Crystal & Case & Method & Remark & Result \\
\hline
oxygen monovacancy in the near-interface region of nitrogen-incorporated SiO2 on the 4H-SiC polar faces & 0.4 Å into the amorphous SiO2 from interface 1, the Si face, (0001), of 4H-SiC against nitrided SiO2, total charge 0, reaction: Si-Si + NH3 → Si-NH2 + H-Si & HISS & one path at one site in one model; an end point may not be fully relaxed; may include a change elsewhere in the stack; more than one step, with one saddle converged; not checked against measurements & transition-state energy relative to the isolated neutral site and gas-phase NH3 0.86 eV \\
a regular Si-Si bond near the interface of SiO2 on Si0.5Ge0.5(001) strained to Si & 1.6 Å into the Si0.5Ge0.5 from interface 1, total charge 0, reaction: Si-Si + NH3 → Si-NH2 + H-Si & r²SCAN & one path at one site in one model; an end point may not be fully relaxed; not checked against measurements & transition-state energy relative to the isolated neutral site and gas-phase NH3 2.76 eV; E_FS relative to neutral site + NH3(g) 1.05 eV \\